We ran PET-MAD-S 1.6 (machine-learned potential) on Mg3Zr3Sc in Cmcm (remark: doubtful: the reference from which the result counts may be unsound) and found that its Mg3Zr4–Mg3Sc4 mixing energy (I4/mmm endmembers as reference) is -6.541 meV per atom.